First-principles data

gaseous AgMe | PBE0-D3(BJ) | dipole moment 2.05 D | E_HOMO -6.26 eV | theoretical E_LUMO − E_HOMO 4.38 eV | ZPE 91.1 kJ mol⁻¹ | standard entropy S° at 298 K 254 J/(mol K) | strongest IR band position (harmonic) 682 cm⁻¹
the reaction CH3C* → CH2C* + H* on Co(0001) | rev-vdW-DF2 (remark: this method missed its lab check) | activation barrier relative to the adsorbed reactant 0.68 eV
ordered Ge₀.₂₅Si₀.₇₅ (No. 115), Rh_Ge center, an ordered alloy, with the pure elements as reservoirs | r2SCAN with HSE06 band edges (remark: not checked against measurements) | defect formation enthalpy with the Fermi energy at midgap 0.42 eV | favoured charge state with the Fermi energy at the middle of the band gap 1 e
the reaction Ru(cymene)(chd)(g) → Ru(s) + 21/2 C(s) + 11/2 CH4(g), chd: 1,3-cyclohexadiene, cymene: p-cymene | rev-vdW-DF2 (remark: this method missed its lab check, putting depositions too far uphill) | reaction energy from total electronic energies -5.54 eV | Gibbs free energy of reaction at 200 °C and 1 bar partial pressure of each gas -8.63 eV | Gibbs free energy of reaction at 300 °C and 1 bar partial pressure of each gas -9.20 eV | Gibbs free energy of reaction at 400 °C and 1 bar partial pressure of each gas -9.75 eV
the gas-phase dissociative ionization e⁻ + InCl3(NHMe2) → InCl2(NHMe2) + Cl⁺ + 2 e⁻ | ωB97M-V//ωB97X-D3(BJ) (remark: not checked against measurements) | thermochemical threshold Eth(0 K) 17.08 eV
adsorbate-free Cu(111), surface Cu atom (bonded to 9 Cu, and to N of the adsorbate; 0.1 Å above the adsorbate-free surface's top heavy atom; one of 3 alike) beside intact adsorbed NO, coverage 1.14 per nm² | PBEsol ΔSCF on r2SCAN+rVV10 geometries | Cu 2p3/2 XPS peak position on a Fermi-referenced binding-energy scale calibrated with one measured line 932.81 eV | ΔBE(Cu 2p3/2) vs. the substrate peak 0.00 eV
clean Mo(100) surface after uptake of 10.1 N atoms/nm², 0.79 nm² cell | RPBE//r2SCAN+rVV10 (remark: a rebuilt layer, which a real surface needn't reach; r2SCAN+rVV10 missed its lab check on level shifts; r2SCAN+rVV10's magnetism here may be an artefact) | electronic work function 3.46 eV | shift in work function (ΔΦ) caused by the surface modification -0.44 eV
dicobalt hexacarbonyl tert-butylacetylene adsorbed on bare amorphous InGaZnO4, coverage 0.86 per nm², intact | ωB97M-V//r2SCAN+rVV10 (remark: not checked against measurements; one small patch, and a learned potential made the glass) | E_ads (negative for stable adsorption) -1.49 eV
gaseous MoCp2Cl2⁻, doublet, in loosely held pieces, anion of: dichlorobis(cyclopentadienyl)molybdenum | r2SCAN-D4//ωB97X-D3(BJ) | electronic spin-state splitting E_quartet − E_doublet 0.14 eV
amorphous Si₃N₄ surface with 4.3 NH₂ nm⁻² and 4.3 NH nm⁻², tricarbonyl(trimethylenemethane)ruthenium adsorbed on a full inhibitor layer of butylamine (bound by BuNH2 → C4H11N*; 1.7 per nm²), 1.16 nm² cell | transition-state theory on ωB97M-V//r2SCAN+rVV10 (remark: not checked against measurements; one patch of a glass that a learned potential made; the reference layer relaxed to a lower form; the slab has a lower form; with estimated vibrations) | Arrhenius Ea for molecular desorption at 250 °C 0.75 eV | log10(k_des/s⁻¹) for molecular desorption at 150 °C 8.5 | log10(k_des/s⁻¹) for molecular desorption at 250 °C 10.3 | log10(k_des/s⁻¹) for molecular desorption at 350 °C 11.4
amorphous In-Ga-Zn oxide (In:Ga:Zn = 2:3:1), In atom (neighbours O at 2.09, 2.16 and 2.17 Å; nearest metal Zn at 3.15 Å; 2.15 Å from the defect) with the most spin in its sphere at an O vacancy holding one H (charge 0; as H on metal; the missing O was bonded to 2 Ga and 1 Zn; nearest metals Zn at 2.1 Å, In at 2.1 Å, In at 2.5 Å, Ga at 3.2 Å and Ga at 3.6 Å) | r2SCAN meta-GGA (remark: a learned potential made the glass; this form is never the stable one in HSE06) | atomic s spin population ρs in the PAW sphere 0.183 electrons | on-site p spin magnetisation within the PAW radius 0.084 electrons | atomic d spin population ρd within the PAW radius -0.004 electrons
Pd substitutional at the Pt site of freestanding single-layer 1T-PtSe₂ | HSE06 hybrid DFT (remark: such sites, shapes and spins missed their lab check) | net spin magnetic moment (q = 0) 0.0 μB | nearest-neighbor distance of the Pd atom (to Se) in the 0 charge state 2.50 Å | QB(Pd) at q = 0 0.27 e | net spin magnetic moment (q = -1) 1 μB | nearest-neighbor distance of the Pd atom (to Se) in the -1 charge state 2.49 Å | QB(Pd) at q = -1 0.29 e
c-boron nitride, C_B center, charge 0, spin 1/2, about C3v symmetry, nucleus: C with 3 N at 1.46 Å, part of the defect and with the most spin | HSE06 hybrid DFT (remark: this charge is never the stable one) | isotropic HFCC for ¹³C 207 MHz | ¹³C anisotropic hyperfine parameter b (A∥ = a + 2b) 71.4 MHz | Voronoi spin population of the atom 0.553 electrons | s contribution to the site's PAW-sphere spin magnetisation 0.040 electrons | spin-up minus spin-down p occupation in the atom's PAW sphere 0.373 electrons
Si dangling bond (Si₂O back-bonds) near the interface of SiO₂ with Si₀.₇₅Ge₀.₂₅(001) strained to the Si lattice, 0.7 Å into the Si0.75Ge0.25 from interface 2, total charge 0, reaction: Si• + H2 → Si-H + H | LC-ωPBE + transition-state theory with a kT/h prefactor (remark: one path at one site in one model; the released atom ends up bonded, not free; the same calculation in HSE06 missed its lab check) | decadic logarithm of the forward rate constant in 1/s, corrected for zero-point energy, at 125 °C 4.9 | decadic logarithm of the forward rate constant in 1/s, corrected for zero-point energy, at 400 °C 8.4 | log10 of the ZPE-corrected reverse rate constant in s⁻¹ at 125 °C 5.6 | log10 of the ZPE-corrected reverse rate constant in s⁻¹ at 400 °C 8.8
gaseous OsS2⁻, doublet, anion of: osmium disulfide | ωB97X-D3(BJ) | distance between the central Os atom and a coordinating S atom 2.095 Å | ∠S–Os–S 151 °
cyclo[C(CH₂CH₃)(SiH₃)CHCHCHCH] ring on the Ru/Si termination of CsCl-type RuSi(110) | rev-vdW-DF2 (remark: this method missed its lab check) | adsorption energy (negative values indicate binding) -2.49 eV | formation energy E_f with respect to gaseous CH₄, SiH₄ and H₂ 4.72 eV
the aqueous cleavage of the Ge-O bond of GeF3-OGe(OH)3 (a cluster model of GeO2) by HF with H3O⁺, 3 further explicit waters, etchant at 1 mol/L, its parts already together, associative path | PBE0-D3(BJ)/SMD//B3LYP-D4 (remark: this method missed its lab check) | largest free energy barrier at 25 °C measured from the reactants or any preceding minimum 36.9 kJ mol⁻¹ | log10 of the pseudo-first-order Eyring rate constant per bond in s⁻¹ at 25 °C and 1 mol/L preassociated etchant 6.3
solution-phase reaction Si(OH)₃(OSi(OH)₃) + CH₃COOH = Si(OH)₃(OC(O)(CH₃)) + Si(OH)₄ (as written, in water), undissociated molecules at 1 mol/L in pure water, no explicit solvent | ωB97M-V/C-PCM//B3LYP-D4 (remark: checked against only a few measurements) | free energy of reaction ΔGr (T = 25 °C) 24.3 kJ mol⁻¹
gas-phase dissociative electron attachment e⁻ + Se(NHMe)2 → Se(NHMe) + NHMe⁻ | B2GP-PLYP-D3(BJ)//ωB97X-D3(BJ) (remark: not checked against measurements) | thermochemical threshold Eth(0 K) 1.69 eV
hydrogenated silicon nitride glass (SiN:H, H atomic fraction 20%) represented by Si₄₄N₆₂H₂₆, reaction Si-N + H2 → Si-H + H-N of one molecule with one Si-N bond, at one 1.71 Å bond picked as typical, with the attacked Si bonded to 4 N, and the leaving N to 3 Si at angles of 117° and 126° to the bond | transition-state theory on r2SCAN+rVV10 (remark: not checked against measurements; the glass is a bond-switching model; may be several orders of magnitude too high; the attacked bond doesn't fully break; no tunnelling or back reaction) | intrinsic rate constant at 25 °C with the molecule in place at the bond (log10 of the value in s⁻¹) -30.8 | reaction rate per bond at 25 °C in equilibrium with a gas reservoir at 1 bar (log10 of the value in s⁻¹) -39.4
wurtzite AlN alloyed with Ca and V at 4.17% and 2.08% of the cation sites, respectively, stress-free, one quasi-random Al45Ca2VN48 cell | r2SCAN meta-GGA | piezoelectrically stiffened longitudinal sound velocity along the c axis 10.62 km s⁻¹
gaseous S(O)H, name: hydridooxosulfur | ωB97X-D3(BJ) | harmonic frequency 1 of 3 (lowest to highest) 1052 cm⁻¹ | harmonic frequency 2 of 3 (lowest to highest) 1128 cm⁻¹ | harmonic frequency 3 of 3 (lowest to highest) 2516 cm⁻¹
tungsten incorporated at one Sc lattice site 2.6 Å beneath the ScSi(010) surface (Sc-terminated), axes c < a < b | BEEF-vdW on rescaled rev-vdW-DF2 geometries (remark: the same calculation in rev-vdW-DF2 missed its lab check on pure metals; run without spin, though it may be magnetic; reference state: run without spin, though it may be magnetic) | energy of segregation from the corresponding site 4.8 Å deep to this site (negative if favorable) 0.18 eV
Σ5(210)[001] symmetric tilt GB in fcc Al | r2SCAN meta-GGA (remark: this method missed its lab check) | GB energy 0.65 J/m2 | excess volume per unit area 0.49 Å